Simulation summary

Substitutional Pd on the Ga site in zinc-blende gallium arsenide [#216] (charge 0, spin 3/2, about Td symmetry, nucleus: As with 4 Ga at 2.45 to 2.46 Å, 10.12 Å from the atom with the most spin, mean of 12 alike) was studied in PBEsol on HSE06 geometries (remark: the ground state is unsure), where its arsenic-75 quadrupolar coupling constant CQ equals 1.20 MHz and its spin density integrated over the atom's Voronoi cell equals 0.011 electrons.